Simulation summary

r2SCAN+U shifted to the HSE06 gap gives CoSn₂V₃(PO₄)₆ in P1 a long-wavelength index of refraction of 1.94, a high-frequency dielectric constant ε∞ of 3.75, a real refractive index (589 nm) of 2.05, a zero-frequency electronic birefringence Δn(0) of 0.085, a Δn at 589 nm of 0.138 and an E_onset (direct absorption, α = 1/μm) of 2.38 eV.

r2SCAN shifted to the HSE06 gap predicts that AcRuO4Cl in C2/m has a long-wavelength index of refraction of 1.98, a high-frequency dielectric constant ε∞ of 3.92, a real refractive index (589 nm) of 2.08, a zero-frequency electronic birefringence Δn(0) of 0.185, a Δn at 589 nm of 0.233 and an E_onset (direct absorption, α = 1/μm) of 2.52 eV.

r2SCAN shifted to the HSE06 gap + spin-orbit coupling predicts that CsKU2O7 in P4/mmm has a long-wavelength index of refraction of 1.99, a high-frequency dielectric constant ε∞ of 3.94, a real refractive index (589 nm) of 2.05, a zero-frequency electronic birefringence Δn(0) of 0.008, a Δn at 589 nm of 0.027 and an Abbe number of 21.

r2SCAN shifted to the HSE06 gap predicts that Ba₂ReH₇ in Fmm2 has a long-wavelength index of refraction of 2.08, a high-frequency dielectric constant ε∞ of 4.31, a real refractive index (589 nm) of 2.19, a zero-frequency electronic birefringence Δn(0) of 0.049, a Δn at 589 nm of 0.097 and an E_onset (direct absorption, α = 1/μm) of 2.62 eV.

r2SCAN+rVV10 shifted to the HSE06 gap gives C₂H₆TeSBr₄ in P1̄ a long-wavelength index of refraction of 2.25, a high-frequency dielectric constant ε∞ of 5.06, a real refractive index (589 nm) of 2.49, a zero-frequency electronic birefringence Δn(0) of 0.081, a Δn at 589 nm of 0.127 and an E_onset (direct absorption, α = 1/μm) of 2.67 eV.

r2SCAN shifted to the HSE06 gap gives copper antimony disulphide in Cc a long-wavelength index of refraction of 3.18, a high-frequency dielectric constant ε∞ of 10.1, a real refractive index (589 nm) of 3.76, a zero-frequency electronic birefringence Δn(0) of 0.469, a Δn at 589 nm of 0.448 and an E_onset (direct absorption, α = 1/μm) of 1.67 eV.

r2SCAN+rVV10 shifted to the HSE06 gap predicts that Tl2CaGeBr6 in R3 has a long-wavelength index of refraction of 2.10, a high-frequency dielectric constant ε∞ of 4.43, a real refractive index (589 nm) of 2.20, a zero-frequency electronic birefringence Δn(0) of 0.049, a Δn at 589 nm of 0.054 and an Abbe number of 16.

r2SCAN+rVV10 shifted to the HSE06 gap gives Na₂LaScTe₄ in P2/m a long-wavelength index of refraction of 2.69, a high-frequency dielectric constant ε∞ of 7.24, a real refractive index (589 nm) of 3.21, a zero-frequency electronic birefringence Δn(0) of 0.212, a Δn at 589 nm of 0.481 and an E_onset (direct absorption, α = 1/μm) of 2.34 eV.

r2SCAN shifted to the HSE06 gap predicts that BaGa₄O₇ in P6₃/m has a long-wavelength index of refraction of 1.82, a high-frequency dielectric constant ε∞ of 3.32, a real refractive index (589 nm) of 1.85, a zero-frequency electronic birefringence Δn(0) of 0.005, a Δn at 589 nm of 0.005 and an Abbe number of 46.

r2SCAN shifted to the HSE06 gap + spin-orbit coupling gives U₃O₈(OH)₂ in P1̄ a long-wavelength index of refraction of 1.95, a high-frequency dielectric constant ε∞ of 3.81, a real refractive index (589 nm) of 2.01, a zero-frequency electronic birefringence Δn(0) of 0.087, a Δn at 589 nm of 0.091 and an Abbe number of 23.

r2SCAN+rVV10 shifted to the HSE06 gap gives CsRb₂AlAs₂ in Ibam a long-wavelength index of refraction of 2.55, a high-frequency dielectric constant ε∞ of 6.51, a real refractive index (589 nm) of 2.91, a zero-frequency electronic birefringence Δn(0) of 0.186, a Δn at 589 nm of 0.551 and an E_onset (direct absorption, α = 1/μm) of 1.41 eV.

r2SCAN+rVV10 shifted to the HSE06 gap gives C₁₂H₄B₂Br₂Cl₄ in C2/c a long-wavelength index of refraction of 2.01, a high-frequency dielectric constant ε∞ of 4.04, a real refractive index (589 nm) of 2.15, a zero-frequency electronic birefringence Δn(0) of 0.359, a Δn at 589 nm of 0.451 and an E_onset (direct absorption, α = 1/μm) of 3.22 eV.